Simulation summary

Q: What does r2SCAN meta-GGA give for CoNiMn2 [P4/mmm]?
A: The R at 589 nm is 47.88 %, the real part of the complex refractive index at 589 nm is 3.426, the k at 589 nm is 2.589, the real part of the complex refractive index at 193 nm is 0.883 and the k at 193 nm is 1.878.

Task: estimate the DFT-LDA result for a neutral platinum-on-sulfur antisite (Pt_S) (site 3 of 6) in Nb2Pt3S6Se4 [P3m1] (45-atom host supercell).
Answer: N(E) within ~0.4 eV of EF 0.344 states/eV per atom

Task: estimate the vdW-DF3-opt1 result for boron at the carbon position (B_C) in La2Ru2CGe2 [C2/m] (1-in-4 replacement) (remark: doubtful: it includes the strain energy of another functional's geometry).
Answer: ΔE_sub -0.09 eV

Task: estimate the DFT (PBEsol) result for vanadium at the niobium position in a sheet of NbS2 (1-in-12 replacement).
Answer: N(E) within ~0.4 eV of EF 0.507 states/eV per atom, spin polarization P close to the Fermi level 1.21 %, total spin magnetic moment of the cell 0.604 μ_B and maximum site-projected spin moment 0.446 μ_B

Task: estimate the vdW-DF-C09 result for La substituting for Y in YFeSi [P4/nmm] (1 in 8) (remark: doubtful: it includes the strain energy of another functional's geometry).
Answer: ΔE_sub 0.48 eV

Q: What does HSE06 hybrid DFT give for CuIn2AsTe2 [I-4m2]?
A: The electron effective mass m* is 0.05 m_0.

Q: What does HSE06 hybrid DFT give for WMoRu4Ir2 [Amm2]?
A: The N(E) within ~0.4 eV of EF is 0.414 states/eV per atom.

Task: estimate the r2SCAN meta-GGA result for ordered In0.25Ga0.75Se [Pm-3m] (remark: doubtful).
Answer: E_mix (ref. InSe and GaSe, both Fm-3m) 16.45 meV per atom

Q: What does r2SCAN meta-GGA give for the (100) LaAgZn2 surface [Pnma] (10.5-Å-thick slab)?
A: The surface energy is 1.10 J m⁻².

Q: What does r2SCAN meta-GGA give for the (110) MgTiTa surface [P4/nmm] (9.2-Å-thick slab)?
A: The average nearest-neighbor distance is 2.787 Å, the geometric slab thickness excluding atomic radii is 6.958 Å and the shortest nearest-neighbor distance is 2.675 Å.

Task: estimate the HSE06 hybrid DFT result for KAg3ZrSe4 [P-43m].
Answer: calculated largest eigenvalue gap in the neighborhood of the Fermi level 2.131 eV and calculated HOMO-LUMO gap 2.131 eV

Task: estimate the r2SCAN meta-GGA result for the (111) surface of Rb2NbCl6 [Fm-3m] (23.0 Å film).
Answer: calculated bandgap energy 0.00 eV

Task: estimate the rev-vdW-DF2+U result for yttrium at the calcium position (Y_Ca) in Ca6VO8 [Fm-3m] (1-in-12 replacement).
Answer: spin polarization P close to the Fermi level 100 %, total spin magnetic moment of the cell 3.001 μ_B and maximum site-projected spin moment 1.444 μ_B

Q: What does HSE06 hybrid DFT give for CuHg2AlSe4 [Pmn21]?
A: The calculated bandgap energy is 0.90 eV.

Task: estimate the r2SCAN meta-GGA result for cadmium at the tin position (Cd_Sn) in Pd5SnGe [P4/mmm] (1-in-4 replacement).
Answer: N(E) within ~0.4 eV of EF 0.236 states/eV per atom

Task: estimate the DFT (PBEsol) result for tantalum at the niobium position (Ta_Nb) in CsNbCl6 [R-3m] (1-in-4 replacement).
Answer: ΔE_sub -0.53 eV

Q: What does DFT (PBEsol) give for a neutral chromium vacancy (V_Cr) in HfCrAl6 [P4/mmm] (32-atom cell, chemical potentials of the pure elements)?
A: The E_form is 1.13 eV.

Task: estimate the vdW-DF-cx result for a (100) film of HfPd2Cu (about 8 Å thick ({110} on the underlying tetragonal axes)).
Answer: N(E) within ~0.2 eV of EF 0.856 states/eV per atom

Q: What does HSE06 hybrid DFT give for a (100)-cut slab of Sc4FeCo3 (~9 Å slab cut parallel to the {110} planes of the cubic parent structure) (remark: doubtful)?
A: The work function is 4.15 eV.

Task: estimate the DFT (PBEsol) result for the (110) surface of AcOH [F-43m] (6.2 Å film).
Answer: surface energy 0.78 J m⁻²

Task: estimate the HISS result for BeCd3SeTe3 [Cm].
Answer: harmonic mean of the directional hole effective masses 0.344 m_0, GH 19.20 GPa, VRH Young's modulus 50.82 GPa, maximum phonon frequency at Γ (simulation cell) 429.8 cm⁻¹, VRH Poisson's ratio 0.324 and longitudinal sound velocity vl (polycrystalline) 3.614 km/s

Q: What does BEEF-vdW give for HfZrBiSb [P-3m1] (remark: doubtful: it includes the strain energy of another functional's geometry)?
A: The ΔEf is -0.30 eV/atom.

Q: What does r2SCAN meta-GGA give for FePt4Ni3 [I4/mmm]?
A: The total magnetic moment per atom is 0.96 μ_B/atom.

Task: estimate the PBEsol+DMFT result for Na2PdNiO4 [P2/m].
Answer: maximum PM-phase persistent d-shell moment 1.857 μ_B and maximum equal-time d-shell moment 1.897 μ_B

Task: estimate the r2SCAN meta-GGA result for a neutral magnesium vacancy (V_Mg) (9-fold site) in Mg8Pd2Sn3 [Cmmm] (26-atom host supercell).
Answer: N(E) within ~0.4 eV of EF 0.336 states/eV per atom

Q: What does DFT-LDA give for a neutral molybdenum vacancy (V_Mo) (next to 5 S and 1 Te) in a sheet of Mo4S5Se2Te (36-atom host supercell) (remark: doubtful)?
A: The total spin magnetic moment of the cell is 0.000 μ_B.

Q: What does DFT-LDA give for a neutral gallium vacancy (V_Ga) (site 5 of 8) in ordered GaP0.875As0.125 [P1] (32-atom host supercell) (remark: doubtful)?
A: The total spin magnetic moment of the cell is 0.001 μ_B and the maximum site-projected spin moment is 0.000 μ_B.

Task: estimate the DFT (PBEsol) result for the (100) LiCdPSe4 surface [I-4] (9.3-Å-thick slab).
Answer: ionization potential (IP) 5.75 eV

Q: What does HISS give for Na2Nb2Se3S [P3m1] (remark: doubtful)?
A: The electron effective mass m* is 0.53 m_0.

Task: estimate the MS-B86bl result for Ba2CdAsP [Ima2] (remark: doubtful: it includes the strain energy of another functional's geometry).
Answer: E_mix (ref. Ba2CdAs2 and Ba2CdP2, both Ibam) 2.261 meV per atom

Task: estimate the DFT (PBEsol) result for the (11-20) Hf2CSe surface [R3m] (10.1-Å-thick slab).
Answer: surface energy 2.34 J m⁻²

Task: estimate the r2SCAN+D3(BJ)-ATM result for BeCd2O3 [Cmc21].
Answer: electron effective mass m* 0.25 m_0